Simulation summary

When a two-dimensional (2D) nanosheet of ordered Sn0.5Ge0.5Sb2Te4 [Cm] (1-layer) is calculated with rVV10, the heat of formation is -0.07 eV/atom.
When a two-dimensional (2D) nanosheet of 3R-WS2 (1-layer) is calculated with optB88-vdW (remark: doubtful: it includes the strain energy of another functional's geometry), the heat of formation is -0.96 eV/atom.
When YAlTaNbO8 [P2] is calculated with PBE, the heat of formation is -3.00 eV/atom.
We ran r2SCAN on ZrSnS4 [P2/m] (remark: doubtful: it includes the strain energy of another functional's geometry) and found that its heat of formation is -1.09 eV/atom.
We ran MACE-MPA-0 (machine-learned potential) on TiP-type HfAs and found that its heat of formation is -0.99 eV/atom.
When HfGeZrTiO8 [P2] is calculated with PBE, the heat of formation is -2.87 eV/atom.
When ordered Sn0.5Ge0.5O2 [Pmmm] is calculated with PBEsol+D3(BJ), the heat of formation is -1.64 eV/atom.
When HfGeO4 [C2/m] is calculated with PBEsol, the heat of formation is -2.55 eV/atom.